DFT results

## cubic IrNaAg2H6 [Fm-3m, #225]
r2SCAN+D3(BJ) results
volume: 10 Å^3/atom

## NiCu3Ag2 [P-3m1]
DFT (r2SCAN) results
ρ: 9.641 g/cm³
mean distance to the closest neighbouring atom: 2.578 angstrom
unit-cell parameter a: 2.691 angstrom
unit-cell parameter c: 12.77 angstrom
mean distance d_avg of the 12 nearest atoms from the Ag site: 2.707 angstrom

## trigonal Nb4Ta2C3 [P3m1, #156]
vdW-DF3-opt1 results
calculated bandgap: 0.0 eV

## cubic Cu3Mo [Fm-3m, #225]
DFT (LDA) results
DOS within ~0.2 eV of EF: 0.769 states/eV per atom
mean carrier speed at the Fermi energy: 2.591 10⁵ m/s

## WCuNi2 [I-4m2]
WC results
remark: doubtful: it includes the strain energy of another functional's geometry
enthalpy of formation: 0.1 eV/atom

## tetragonal IrLaAs [I41md, #109], +2% isotropic strain within the (100) plane
hybrid DFT (HSE06) results
calculated bandgap: 0.0 eV
experiment: unstrained IrLaAs (I41md): band gap 0 eV (a metal, no gap)

## monoclinic ZrScLu2P4 [P2/m, #10]
optB88-vdW results
DOS within ~0.2 eV of EF: 0.221 states/eV per atom

## YPt3P [P4mm], -1% biaxial strain in the (001) plane
HSEsol results
remark: without LO-TO splitting
highest-frequency Γ mode without LO–TO splitting: 468 cm⁻¹

## trigonal Al2GaSb3 [P3m1, #156], at p = 4 GPa
DFT (LDA) results
calculated bandgap: 0.8 eV

## cubic Rb2SCl6 [Fm-3m, #225], +0.5% strain applied along the [111] axis
PBEsol+D3(BJ) results
remark: without LO-TO splitting
highest-frequency Γ mode without LO–TO splitting: 360 cm⁻¹

## trigonal Zn3HgMg2Te6 [P3m1, #156]
DFT (r2SCAN) results
electron effective mass: 0.11 mₑ

## cubic AgAu4Sr [F-43m, #216]
PET-MAD-S 1.6 (machine-learned potential) results
bulk modulus B0: 95 GPa